First-principles data

| crystal | symmetry | method | maximum polar-mode LO frequency ω_LO [cm^-1] |
|---|---|---|---|
| Cs2TaCl6 | Fm-3m, No. 225 | r2SCAN+rVV10 and HSE06 | 317 |